Formula  Case  Method  Remark  Result
Al-backed O dangling bond with its O replaced by Cl, near the amorphous-Al2O3/monolayer-WSe2 interface  1.2 Å deep in a-Al2O3, measured from interface 2  HISS  one site in one model; shallow levels aren't counted; includes a wider rearrangement of the stack  energetically favored charge state across the whole bandgap of monolayer (ML) WSe2 0.00 e
a-GaZnO (Ga:Zn = 2:1)  O atom (bonded to 2 Ga and 1 Zn; 3.89 Å from the defect) at interstitial H (charge -1; as H on metal; nearest metals Ga at 1.6 Å, Ga at 2.5 Å, Ga at 2.9 Å, Ga at 3.0 Å and Ga at 3.2 Å)  r2SCAN  not checked against measurements; a learned potential made the glass; usually not the lowest form at this charge; without the cell's charged background, about 0.2 eV higher per unit of positive charge; with the core hole its sign may differ  initial-state O 1s binding energy relative to the average for oxygen in the defect-free film -0.19 eV; initial-state O 1s core-level shift (CLS) from the same atom's binding energy in the pristine structure -0.04 eV